[r2SCAN meta-GGA] TiPdZnAl (F-43m): ε2^inter(3 eV) = 13, ε2^inter(5 eV) = 12
[r2SCAN meta-GGA] TiRhAu (Imm2): ε2^inter(0.5 eV) = 40, ε2^inter(0.75 eV) = 34, ε2^inter(1 eV) = 24, ε2^inter(1.25 eV) = 14, ε2^inter(1.5 eV) = 13, ε2^inter(2 eV) = 24
[r2SCAN meta-GGA] ScGaSn₂ (P4/mmm): ε2^inter(3 eV) = 16, ε2^inter(5 eV) = 7.6
[r2SCAN meta-GGA] SrCuAlGe₂ (I-4m2): ε2^inter(3 eV) = 18, ε2^inter(5 eV) = 8.4
[r2SCAN meta-GGA] AuZn₄ (I4/m): ε2^inter(0.5 eV) = 63, ε2^inter(0.75 eV) = 79, ε2^inter(1 eV) = 71, ε2^inter(1.25 eV) = 50, ε2^inter(1.5 eV) = 35, ε2^inter(2 eV) = 19
[r2SCAN meta-GGA] Co₂CrGe (P4/mmm): ε2^inter(0.5 eV) = 42, ε2^inter(0.75 eV) = 31, ε2^inter(1 eV) = 31, ε2^inter(1.25 eV) = 16, ε2^inter(1.5 eV) = 14, ε2^inter(2 eV) = 19
[r2SCAN meta-GGA] MgNiRhAl (F-43m): ε2^inter(3 eV) = 8.5, ε2^inter(5 eV) = 7.9
[r²SCAN+rVV10] Ba₃Pd₄Bi₂ (C2/m): ε2^inter(3 eV) = 9.4, ε2^inter(5 eV) = 7.0
[r2SCAN meta-GGA] TiCuSn (I4/mmm): ε2^inter(3 eV) = 15, ε2^inter(5 eV) = 11
[r2SCAN meta-GGA] Ba₂PdPt₄Ga₃ (P-4m2): ε2^inter(3 eV) = 9.9, ε2^inter(5 eV) = 5.7
[r2SCAN meta-GGA] Y₅Pt₃ (P6₃/mcm): ε2^inter(0.5 eV) = 68, ε2^inter(0.75 eV) = 55, ε2^inter(1 eV) = 48, ε2^inter(1.25 eV) = 29, ε2^inter(1.5 eV) = 26, ε2^inter(2 eV) = 18
[r2SCAN meta-GGA] WRu2Pt (P4/mmm): ε2^inter(3 eV) = 31, ε2^inter(5 eV) = 10